DFT results

cubic FeGa in Pm-3m was studied in DFT (LDA), where its density of electronic states g(E) within roughly 0.2 eV on either side of the Fermi level equals 1.294 states/eV per atom, its mean Fermi velocity ⟨vF⟩ equals 2.524 10⁵ m/s, its spin polarization ratio near the Fermi energy equals -72.12 % and its highest spin moment of any atom equals 0.734 μ_B.
Within DFT-PBEsol, a thin (010)-oriented layer of TiAl2 (approximately 12 Å thick, with Si on the outermost Al sites) is found to have a density of electronic states g(E) within roughly 0.2 eV on either side of the Fermi level of 0.543 states/eV per atom.
Within DFT-r2SCAN, trigonal Ga2NP in P3m1 is found to have a density of electronic states g(E) within roughly 0.2 eV on either side of the Fermi level of 0.060 states/eV per atom.
A thin (101)-oriented layer of Hf2Ge (~8 Å thick) was studied in DFT-PBEsol, where its density of electronic states g(E) within roughly 0.2 eV on either side of the Fermi level equals 0.720 states/eV per atom.
the (010) orthorhombic HfTiSi2 surface in Pmc2_1 (15.3 Å thick film) was studied in RPBE, where its density of electronic states g(E) within roughly 0.2 eV on either side of the Fermi level equals 0.603 states/eV per atom.
Within DFT-r2SCAN, the (0001) alpha-titanium surface in P6_3/mmc (20.9 Å thick film) is found to have a density of electronic states g(E) within roughly 0.2 eV on either side of the Fermi level of 1.209 states/eV per atom.
the (11-20) hexagonal Ni2PAs surface in P-6m2 (8.7 Å thick film) was studied in DFT-r2SCAN, where its density of electronic states g(E) within roughly 0.2 eV on either side of the Fermi level equals 0.486 states/eV per atom.
the (110) tetragonal WAs surface in I4_1md (5.9 Å thick film) was studied in AM05, where its density of electronic states g(E) within roughly 0.2 eV on either side of the Fermi level equals 0.617 states/eV per atom.
the (010) orthorhombic TiAlAs surface in Fdd2 (11.1 Å thick film) was studied in PW91, where its density of electronic states g(E) within roughly 0.2 eV on either side of the Fermi level equals 0.703 states/eV per atom.
the (10-10) hexagonal close-packed ruthenium surface (9.3 Å thick film) was studied in DFT-r2SCAN, where its density of electronic states g(E) within roughly 0.2 eV on either side of the Fermi level equals 1.250 states/eV per atom.
Within WC, the (111) bcc indium surface (8.8 Å thick film) (remark: doubtful) is found to have a density of electronic states g(E) within roughly 0.2 eV on either side of the Fermi level of 0.435 states/eV per atom.
Within DFT-PBE, the (010) monoclinic Zr2CoP surface in P2_1/m (7.3 Å thick film) is found to have a density of electronic states g(E) within roughly 0.2 eV on either side of the Fermi level of 0.896 states/eV per atom.